Relaxed structures from a DFT study of the reaction CH3CH2OH* → CH2CH2OH* + H* on Ir(111) precovered with 7.8 CO per nm²

They can include metastable forms and reference structures, such as a clean host or a free molecule. Learned potentials proposed many of the starting structures, and made any amorphous part.

A slab (C8Ir96O8), relaxed in rev-vdW-DF2 with the first 64 atoms held:
112
Lattice="10.9144 0 0 -5.4572 9.4522 0 0 0 27.5" pbc="T T F"
Ir 1.364 0.788 6
Ir 4.093 0.788 6
Ir 6.822 0.788 6
Ir 9.55 0.788 6
Ir 0 3.151 6
Ir 2.729 3.151 6
Ir 5.457 3.151 6
Ir 8.186 3.151 6
Ir -1.364 5.514 6
Ir 1.364 5.514 6
Ir 4.093 5.514 6
Ir 6.822 5.514 6
Ir -2.729 7.877 6
Ir 0 7.877 6
Ir 2.729 7.877 6
Ir 5.457 7.877 6
Ir 0 0 8.228
Ir 2.729 0 8.228
Ir 5.457 0 8.228
Ir 8.186 0 8.228
Ir -1.364 2.363 8.228
Ir 1.364 2.363 8.228
Ir 4.093 2.363 8.228
Ir 6.822 2.363 8.228
Ir -2.729 4.726 8.228
Ir 0 4.726 8.228
Ir 2.729 4.726 8.228
Ir 5.457 4.726 8.228
Ir -4.093 7.089 8.228
Ir -1.364 7.089 8.228
Ir 1.364 7.089 8.228
Ir 4.093 7.089 8.228
Ir 0 1.575 10.456
Ir 2.729 1.575 10.456
Ir 5.457 1.575 10.456
Ir 8.186 1.575 10.456
Ir -1.364 3.938 10.456
Ir 1.364 3.938 10.456
Ir 4.093 3.938 10.456
Ir 6.822 3.938 10.456
Ir -2.729 6.301 10.456
Ir 0 6.301 10.456
Ir 2.729 6.301 10.456
Ir 5.457 6.301 10.456
Ir -4.093 8.665 10.456
Ir -1.364 8.665 10.456
Ir 1.364 8.665 10.456
Ir 4.093 8.665 10.456
Ir 1.364 0.788 12.684
Ir 4.093 0.788 12.684
Ir 6.822 0.788 12.684
Ir 9.55 0.788 12.684
Ir 0 3.151 12.684
Ir 2.729 3.151 12.684
Ir 5.457 3.151 12.684
Ir 8.186 3.151 12.684
Ir -1.364 5.514 12.684
Ir 1.364 5.514 12.684
Ir 4.093 5.514 12.684
Ir 6.822 5.514 12.684
Ir -2.729 7.877 12.684
Ir 0 7.877 12.684
Ir 2.729 7.877 12.684
Ir 5.457 7.877 12.684
Ir 5.439 0.004 14.906
Ir -1.347 2.362 14.88
Ir 1.397 2.365 14.913
Ir 6.801 2.357 14.882
Ir -2.73 4.733 14.885
Ir 0.019 4.734 14.883
Ir 5.448 4.718 14.889
Ir -4.076 7.092 14.913
Ir -1.375 7.089 14.913
Ir 1.361 7.078 14.885
Ir 4.096 7.07 14.889
Ir -5.427 9.445 14.891
Ir 2.721 9.441 14.868
Ir 4.094 2.356 14.954
Ir 2.731 4.717 14.959
Ir -2.716 9.44 14.959
Ir -0.031 1.576 17.043
Ir 8.23 1.569 17.037
Ir -1.371 3.902 17.035
Ir 6.854 3.925 17.03
Ir 0.007 6.29 17.039
Ir 5.464 6.294 17.036
Ir 1.403 8.671 17.03
Ir 4.081 8.688 17.034
Ir 2.72 1.571 17.243
Ir 5.545 1.57 17.29
Ir 1.313 3.95 17.292
Ir 4.143 3.966 17.281
Ir -2.721 6.233 17.29
Ir 2.737 6.357 17.292
Ir -1.319 8.624 17.266
Ir -4.148 8.651 17.294
C 2.708 1.555 19.094
C 5.911 1.557 19.104
C 1.005 4.032 19.114
C 4.336 4.152 19.111
C -2.771 5.885 19.107
C 2.679 6.701 19.11
C -1.106 8.418 19.093
C -4.453 8.538 19.115
O 2.717 1.544 20.249
O 6.156 1.555 20.233
O -2.811 5.644 20.236
O 2.634 6.926 20.243
O -0.972 8.275 20.233
O 0.808 4.107 20.25
O 4.458 4.283 20.253
O -4.653 8.449 20.25
